Calculated properties

## FrScTe2 (P63/mmc)
DFT-PBEsol results
remark: doubtful
average electronic part of the relative permittivity: 8.806
orientationally averaged refractive index in the long-wavelength limit: 2.967